Simulation summary

r2SCAN+D3(BJ) predicts that Bi3Sb5O4S8 (space group Imm2) has a median ħω of optical transitions of 2.121 eV and an E_mix (ref. Bi2OS2 and Sb2OS2, both P4/nmm) of -13.63 meV per atom. TASK gives delafossite CuLaO2 (space group R-3m) a median ħω of optical transitions of 8.238 eV. HSE06 gives YBiO3 (space group Pna21) a median ħω of optical transitions of 7.779 eV. r2SCAN+D3(BJ) predicts that GaInS3 (space group Cmc21) has a median ħω of optical transitions of 6.216 eV. DD-RSH-CAM gives AgMgCsS2 (space group Cmme) a median ħω of optical transitions of 8.302 eV. HSE06 predicts that Mg4SnSe3Te2 (space group Cm) has a median ħω of optical transitions of 4.427 eV. HSE06 gives Ag4B4TeSSe6 (space group P1) a median ħω of optical transitions of 5.641 eV. mBJ gives InAgMg2S4 (space group Fmm2) a median ħω of optical transitions of 7.614 eV. HSE06 predicts that BiIr2SbSe2 (space group P21) has a median ħω of optical transitions of 4.149 eV and an E_mix (ref. IrBiSe and IrSbSe, both P213) of 5.967 meV per atom. PBEsol gives ilmenite-type MgGeO3 (space group R-3) a median ħω of optical transitions of 10.47 eV. r2SCAN+rVV10 predicts that SnSi3 (space group P1) has a median ħω of optical transitions of 2.810 eV. r2SCAN gives AlGa2AsSb2 (space group P1) a median ħω of optical transitions of 3.712 eV. HSE06 predicts that TaSrNO2 (space group Ima2) has a median ħω of optical transitions of 7.273 eV. HSE03 gives Mo3Si4Ge2 (space group C2) a median ħω of optical transitions of 3.256 eV. B3LYP gives Sc2InF7 (space group Cmmm) a median ħω of optical transitions of 10.35 eV. PBEsol gives Pb8Se3Te5 (space group P2/m) a median ħω of optical transitions of 2.015 eV. r2SCAN predicts that CuLaSO (space group R3m) has a median ħω of optical transitions of 5.868 eV and an E_mix (ref. LaCuO2 and LaCuS2, both R-3m) of 38.62 meV per atom. M08-HX gives Ag3AsS4 (space group Pmn21) a median ħω of optical transitions of 9.054 eV. r2SCAN gives VLa2AsO8 (space group I-4m2) a median ħω of optical transitions of 8.679 eV. LDA gives Mg4Te3Se (space group Pm-3m) a median ħω of optical transitions of 4.347 eV. v2-sregTM predicts that Pb2SeTe (space group I41/amd) has a median ħω of optical transitions of 2.393 eV. PBEsol predicts that Ga7AlGe4O20 (space group P2) has a median ħω of optical transitions of 9.809 eV and an E_mix (ref. Ga2GeO5 and Al2GeO5, both Pnnm) of 1.184 meV per atom. PBEsol gives Na2Sb2SeS3 (space group Pm) a median ħω of optical transitions of 3.433 eV and an E_mix (ref. NaSbSe2 and NaSbS2, both R-3m) of 4.370 meV per atom. PBEsol predicts that SnS (space group P21/m) has a median ħω of optical transitions of 2.401 eV. mBEEF gives Ba2N6BrCl (space group Pm) a median ħω of optical transitions of 8.354 eV. r2SCAN50 predicts that BeCd2Mg3S3Te3 (space group Cm) has a median ħω of optical transitions of 8.842 eV. HSE06 predicts that Ti2PbSnO6 (space group I4mm) has a median ħω of optical transitions of 7.829 eV and an E_mix (ref. PbTiO3 and SnTiO3, both P4mm) of -3.828 meV per atom. r2SCAN+rVV10 predicts that Mg2SbAsSe6 (space group R3) has a median ħω of optical transitions of 4.617 eV. r2SCAN gives In4Au3CuZr4 (space group P-43m) a median ħω of optical transitions of 2.048 eV and an E_mix (ref. ZrAuIn and ZrCuIn, both F-43m) of 8.804 meV per atom. HSE06 predicts that MgCdHf2Ti2O10 (space group Cm) has a median ħω of optical transitions of 9.268 eV. PBE0 gives MgSrBaH6 (space group P3m1) a median ħω of optical transitions of 7.766 eV. r2SCAN+rVV10 predicts that SnSe (space group P21/m) has a median ħω of optical transitions of 2.340 eV.